GGA-PBEsol predicts that ScAg3As2O8 in No. 12 (+2.4% biaxial strain in the (100) plane) has a computed VBM–CBM gap of 0.8 eV.